Computed values

- InGaB₄As₆ (Cm), -3% uniaxial strain along [001]: HSE06 calculated electronic band gap 0.69 eV